Simulation summary

Calculations on the (120) surface of Sc5Zr5Ga6 (Amm2) with DFT (r2SCAN) yield a surface energy σ of 1.67 J m-2.
Calculations on the (110) surface of AgCuHgSiS4 (I-4) with r²SCAN+rVV10 yield a surface energy σ of 0.63 J m-2.
Calculations on cubic trizinc dinitride(1 1 0) with DFT (r2SCAN) yield a surface energy σ of 1.12 J m-2.
With r²SCAN+rVV10, we obtain for Cd₂TeSe(1 0 3) (I4̄2d, no. 122) a surface energy σ of 0.56 J m-2.